Within r2SCAN, the perfect dislocation of 60° character in indium arsenide in F-43m, #216 (Burgers vector 1/2⟨110⟩, line along ⟨110⟩, glide plane (111), core structure: glide set, with a 5/7 ring and a single period, dipole array with cores 21 Å apart) (remark: not checked against measurements; the cell has little or no gap, so it may not be converged) is found to have a smallest bond angle (at the As core) of 82 degrees and a largest bond angle (at the As core) of 136 degrees.

The perfect 60° dislocation in GaSb in F-43m (Burgers vector 1/2⟨110⟩, line along ⟨110⟩, glide plane (111), core structure: Ga core: glide set, with a 5/7 ring and a single period; Sb core: glide set, with a 5/7 ring and its core atoms paired along the line, dipole array with cores 21 Å apart) was studied in r2SCAN (remark: not checked against measurements), where its smallest bond angle (at the Ga core) equals 92 degrees, its largest bond angle (at the Ga core) equals 143 degrees, its lowest change in an atom's Voronoi volume from the bulk (at the Ga core) equals -6.8 % and its highest change in an atom's Voronoi volume from the bulk (at the Ga core) equals 13.6 %.

Within r2SCAN, the threading edge (a-type) dislocation in AlN in P63mc (Burgers vector 1/3⟨11-20⟩, line along [0001], glide plane (1-100), core structure: open 10 ring, dipole array with cores 18 Å apart) (remark: not checked against measurements; microscopy shows another core structure) is found to have a smallest bond angle (at the core) of 91 degrees and a largest bond angle (at the core) of 131 degrees.

The 90° Shockley partial dislocation on the basal plane in silicon carbide in P6_3mc, #186 (4H polytype, Burgers vector 1/3⟨1-100⟩, line along ⟨11-20⟩, glide plane (0001), core structure: glide set, with the double-period reconstruction, dipole array with cores 19 Å apart) was studied in r2SCAN (remark: not checked against measurements), where its smallest bond angle (at the C core) equals 92 degrees, its largest bond angle (at the C core) equals 136 degrees, its lowest change in an atom's Voronoi volume from the bulk (at the C core) equals -7.0 % and its highest change in an atom's Voronoi volume from the bulk (at the C core) equals 7.7 %.

Within r2SCAN, the basal 30° Shockley partial in InN in P63mc (Burgers vector 1/3⟨1-100⟩, line along ⟨11-20⟩, glide plane (0001), core structure: glide set, unreconstructed, dipole array with cores 17 Å apart) (remark: not checked against measurements; the cell has little or no gap, so it may not be converged) is found to have a smallest bond angle (at the N core) of 95 degrees and a largest bond angle (at the N core) of 131 degrees.

The 90° Shockley partial in AlP in F-43m (Burgers vector 1/6⟨112⟩, line along ⟨110⟩, glide plane (111), core structure: glide set, with the single-period reconstruction, dipole array with cores 19 Å apart) was studied in r2SCAN (remark: not checked against measurements; the cell has little or no gap, so it may not be converged), where its smallest bond angle (at the P core) equals 97 degrees and its largest bond angle (at the P core) equals 133 degrees.